Calculated properties

Ti4TaRu [C2/m], (010) surface, 11.1 Å film by r²SCAN -> work function φ 4.45 eV
Nb6Mg3O11 [P-3m1], Ca_Mg defect (4-fold site), on 1 of 6 sublattice sites by r²SCAN (remark: doubtful) -> energy of substitution -0.35 eV
GaInSe2 [P-6m2], Sn_Ga defect (next to 1 In and 3 Se), on 1 of 12 sublattice sites by rVV10 (remark: doubtful) -> total spin magnetic moment of the cell 0.333 μ_B, largest atomic spin magnetic moment 0.043 μ_B
Nb3W13 [Amm2] by MACE-MPA-0 (machine-learned potential) -> volume per atom 16.4 A^3/atom
Pd4CaP2 [P42/mnm], Sc_Ca defect, on 1 of 4 sublattice sites by N12 -> DOS within ~0.4 eV of EF 0.531 states/eV per atom
(100) BiSr4Te2Br surface [I4/mmm], d_slab = 6.6 Å by HSE06 -> theoretical Eg 2.00 eV
Na2RbAsCl6 [R-3] by HSE06 -> theoretical Eg 4.64 eV
magnesium boronitride [P4/mmm] by PET-MAD-S 1.6 (machine-learned potential) -> K0 118 GPa
K2MgH4Cr2O10 [P-1], chromium-site vanadium, on 1 of 6 sublattice sites by r²SCAN (remark: doubtful: the cell isn't fully relaxed) -> energy of substitution 0.07 eV
ScCuGa2 [Cmcm], Pt substituting for Cu, 1 in 8 by r²SCAN -> energy of substitution -1.78 eV
ZnAl2O4 spinel [Fd-3m], Nb substituting for Zn, 1 in 8 by r²SCAN -> length of lattice vector a 8.135 Å, average of the 4 shortest interatomic distances from the doping site 2.054 Å, lattice volume change on a per-atom basis 2.042 %
InAl9Ga2P6Sb6 [Pm], two widely spaced dopants by HISS (remark: doubtful: it includes the strain energy of another functional's geometry) -> pair interaction energy E_int (negative values indicate attraction) 0.011 eV